Calculated properties

TeSe3O in P1, #1 was studied in HSE06, where its computed maximum gap around the Fermi energy equals 1.889 eV and its computed HOMO-LUMO gap equals 1.889 eV.